Computed values

When InGaZnO4 (R-3m) is measured, the density is 6.1 g/cm³ (single crystal, epitaxial film, X-ray reflectivity). With DFT-PBEsol, we obtain for InGaZnO4 (R3m) (+2% uniaxial strain along [11-20]) an a-axis length of 3.314 Å, a lattice constant c of 25.65 Å, a theoretical density of 6.324 g/cm^3, an average nearest-neighbor distance of 1.983 Å, a shortest Ga–neighbor distance in the first coordination shell of 1.920 Å and a longest center-to-vertex distance in the Ga coordination polyhedron of 1.969 Å.
With DFT-PBEsol, we obtain for MgScPtSi (P63mc) (-4.5% uniaxial strain along [1-100]) an a-axis length of 4.174 Å, a lattice constant c of 8.823 Å, a theoretical density of 7.097 g/cm^3, an average nearest-neighbor distance of 2.568 Å, a shortest Pt–neighbor distance in the first coordination shell of 2.418 Å and a longest center-to-vertex distance in the Pt coordination polyhedron of 2.486 Å.
Calculations on ordered In$_{0.5}$Ga$_{0.5}$As (P3m1) with DFT-r2SCAN yield an a-axis length of 4.150 Å, a lattice constant c of 13.73 Å, a theoretical density of 5.421 g/cm^3, an average nearest-neighbor distance of 2.519 Å, a shortest In–neighbor distance in the first coordination shell of 2.590 Å and a longest center-to-vertex distance in the In coordination polyhedron of 2.648 Å.
With DFT (LDA), we obtain for Hf$_{5}$CN$_{4}$ (R$\bar{3}$m) (biaxially strained by +0.75% in the (0001) plane) an a-axis length of 3.203 Å, a lattice constant c of 38.56 Å, a theoretical density of 13.97 g/cm^3, an average nearest-neighbor distance of 2.243 Å, a shortest C–neighbor distance in the first coordination shell of 2.251 Å and a longest center-to-vertex distance in the C coordination polyhedron of 2.251 Å.
Calculations on Si$_{4}$C (C2/m) (at 6 gigapascals) with DFT-PBEsol yield an a-axis length of 11.56 Å, a b-axis lattice constant of 3.514 Å, a lattice constant c of 8.600 Å, a theoretical density of 2.705 g/cm^3, an average nearest-neighbor distance of 2.036 Å and a shortest C–neighbor distance in the first coordination shell of 1.868 Å.
With PBE+U, we obtain for AgMn$_{3}$F$_{10}$ (Fddd) an a-axis length of 7.546 Å, a b-axis lattice constant of 13.48 Å and a lattice constant c of 16.07 Å.
Calculations on Sn$_{8}$C$_{7}$Ge (P3m1) (biaxially strained by +0.8% in the (0001) plane) with rev-vdW-DF2 yield an a-axis length of 3.662 Å, a lattice constant c of 24.49 Å, a theoretical density of 6.458 g/cm^3, an average nearest-neighbor distance of 2.229 Å, a shortest C–neighbor distance in the first coordination shell of 2.197 Å and a longest center-to-vertex distance in the C coordination polyhedron of 2.230 Å.
With DFT-PBEsol, we obtain for Be$_{2}$Zn$_{2}$STe$_{3}$ (Cm) (biaxially strained by +3% in the (001) plane) an a-axis length of 13.50 Å, a b-axis lattice constant of 4.133 Å, a lattice constant c of 6.843 Å, a theoretical density of 4.995 g/cm^3, an average nearest-neighbor distance of 2.359 Å and a shortest Be–neighbor distance in the first coordination shell of 2.145 Å.